compound; space group; case; functional; remark; result
germanium-I; -; pair made of a substitutional S dopant and a substitutional B dopant, expt. lattice, Q = 0, spin state S = 1/2, point symmetry ≈ Cs; DD-PBE0 on HSE06 geometries; -; "total spin population on the B atoms 0.02 electrons; total spin population on the Ge atoms 0.88 electrons; total spin population on the S atoms 0.11 electrons"
amorphous oxide of In and Zn in the atomic ratio 1:5; -; "Zn atom (with a share of the trapped electrons; neighbours O at 1.92, 2.01 and 2.01 Å; nearest metal In at 2.52 Å; 1.91 Å from the defect) at an O vacancy with one H 3.5 Å away (charge -1; as H on metal; the missing O was bonded to 1 In and 3 Zn; the metals nearest to the vacant site are In at 1.6 Å, Zn at 1.9 Å, Zn at 2.6 Å, Zn at 2.6 Å and Zn at 3.0 Å)"; HSE06 ΔSCF on r2SCAN geometries; "not checked against measurements; a learned potential made the glass; metals trap two of the electrons, and in HSE06 such forms are almost never as stable as charge +1; includes a lasting rearrangement of the glass; without the cell's charged background, about 0.2 eV higher per unit of positive charge"; ΔE_B(Zn 2p) with respect to the pristine-film Zn average 0.39 eV
alpha-Al2O3; R-3c; C on O's site next to Zn on Al's site, charge +2, spin 1/2, about C1 symmetry, nucleus: Al with 5 O at 1.84 to 1.99 Å and 1 C at 2.18 Å, 2.18 Å from the atom with the most spin; DD-PBE0 on HSE06 geometries; -; "²⁷Al C_Q 5.23 MHz; site spin magnetisation (Voronoi-cell integration) 0.028 electrons"
extra Y atom in organosilicate glass (SiCOH) with CH2 as a quarter of its bridges; -; charge state 0, averaged over the lowest-energy site in each cell; r²SCAN; "not checked against measurements; the glass is a bond-switching model"; "E_sol vs. bulk Y 0.90 eV; solution energy with a gas-phase Y atom as reference -3.21 eV"